First-principles data

| Formula | Space group | System | Functional | Remark | Result |
|---|---|---|---|---|---|
| La5Ag4Cu | P4/mmm | - | hybrid DFT (HSE06) | - | electronic DOS in a window of about ±0.4 eV centered on the Fermi energy 0.779 states/eV per atom |
| HfTi2RuO8 | Pmmm | - | hybrid DFT (HSE06) | not the ground state | electronic DOS in a window of about ±0.4 eV centered on the Fermi energy 0.001 states/eV per atom; largest local magnetic moment (spin contribution) 1.313 μ_B |
| hcp Ag | P63/mmc, hexagonal | - | r2SCAN+SOC | - | electronic DOS in a window of about ±0.4 eV centered on the Fermi energy 0.267 states/eV per atom |
| orthorhombic Ba3Ir4Ge16 | Fmmm, orthorhombic | Y incorporated on the Ba sublattice (18-fold site), 1 out of 6 | r2SCAN+rVV10 | - | electronic DOS in a window of about ±0.4 eV centered on the Fermi energy 0.417 states/eV per atom |
| hexagonal Zr3N2S | P63/mmc, hexagonal | - | DFT (r2SCAN) | - | electronic DOS in a window of about ±0.4 eV centered on the Fermi energy 0.282 states/eV per atom |
| enargite-type Cu3SbS4 | - | Bi incorporated on the Sb sublattice, 1 out of 4 | DFT-LDA | - | electronic DOS in a window of about ±0.4 eV centered on the Fermi energy 0.410 states/eV per atom |
| triclinic Sn2GeSi2 | P-1, triclinic | Bi incorporated on the Sn sublattice (next to 1 Ge, 2 Si and 1 Sn), 1 out of 12 | DFT (PBEsol) | - | electronic DOS in a window of about ±0.4 eV centered on the Fermi energy 0.181 states/eV per atom |
| orthorhombic NbMoS2Se2 | Pmm2, orthorhombic | neutral O interstitial, 24-atom supercell | SG4 | - | electronic DOS in a window of about ±0.4 eV centered on the Fermi energy 0.459 states/eV per atom |
| triclinic HfTiNi2Si8 | P1, triclinic | - | DFT (r2SCAN) | - | electronic DOS in a window of about ±0.4 eV centered on the Fermi energy 0.367 states/eV per atom |
| B20 NiSi | P213, cubic | Co incorporated on the Ni sublattice, dopant: Co, 6.25% | DFT (PBEsol) | - | electronic DOS in a window of about ±0.4 eV centered on the Fermi energy 0.349 states/eV per atom |
| tetragonal Pd2ZnIn | P4/mmm, tetragonal | neutral vacant In site, 32-atom supercell | hybrid DFT (HSE06) | - | electronic DOS in a window of about ±0.4 eV centered on the Fermi energy 0.326 states/eV per atom |
| monoclinic Hf3Ta2GaC2 | Cm, monoclinic | - | DFT (PBEsol) | - | electronic DOS in a window of about ±0.4 eV centered on the Fermi energy 0.561 states/eV per atom |
| Zr3AlC2 MAX phase | P63/mmc | Ge substituting for C, 25% Ge | DFT (r2SCAN) | - | electronic DOS in a window of about ±0.4 eV centered on the Fermi energy 0.400 states/eV per atom |
| tetragonal Ba2CaCu2ZnO6 | P4/mmm, tetragonal | - | DFT (r2SCAN) | - | electronic DOS in a window of about ±0.4 eV centered on the Fermi energy 0.122 states/eV per atom |
| tetragonal Zn3Al | I4/mmm, tetragonal | - | DFT (r2SCAN) | - | electronic DOS in a window of about ±0.4 eV centered on the Fermi energy 0.282 states/eV per atom |
| trigonal Y3Ag2Al | P-3m1, trigonal | neutral Al on the Y site (next to 5 Ag, 3 Al and 6 Y), 36-atom supercell | DFT (r2SCAN) | - | electronic DOS in a window of about ±0.4 eV centered on the Fermi energy 0.671 states/eV per atom |
| monoclinic Ta2NbW4 | Cm, monoclinic | - | hybrid DFT (HSE06) | - | electronic DOS in a window of about ±0.4 eV centered on the Fermi energy 0.557 states/eV per atom |
| Heusler MnCo2Sn | - | Bi incorporated on the Co sublattice, 1 out of 16 | DFT (PBEsol) | - | electronic DOS in a window of about ±0.4 eV centered on the Fermi energy 0.483 states/eV per atom; degree of spin polarisation around EF 15.42 %; total magnetization of the cell 41.54 μ_B; largest local magnetic moment (spin contribution) 3.279 μ_B |
| tetragonal Ca2Pd3AgAs4 | P-4m2, tetragonal | neutral As on the Ca site, 40-atom supercell | DFT (r2SCAN) | - | electronic DOS in a window of about ±0.4 eV centered on the Fermi energy 0.339 states/eV per atom |
| monoclinic BaMg4In8 | C2/m, monoclinic | neutral vacant Mg site, 26-atom supercell | r2SCAN+SOC | - | electronic DOS in a window of about ±0.4 eV centered on the Fermi energy 0.405 states/eV per atom |
| La3Ir7Pd2 | C2/m | Pt substituting for Ir (6-fold site), 1 in 21 | r2SCAN+D3(BJ)+SOC | - | electronic DOS in a window of about ±0.4 eV centered on the Fermi energy 0.732 states/eV per atom |
| tetragonal Pb2HfNbO6 | I4mm, tetragonal | neutral vacant O site (site 2 of 3), 30-atom supercell | DFT (r2SCAN) | - | electronic DOS in a window of about ±0.4 eV centered on the Fermi energy 0.337 states/eV per atom |
| TiAl5 | C2/m | - | BEEF-vdW | - | electronic DOS in a window of about ±0.4 eV centered on the Fermi energy 0.636 states/eV per atom |
| WC-type NbN | - | - | AM05 | - | electronic DOS in a window of about ±0.4 eV centered on the Fermi energy 0.163 states/eV per atom |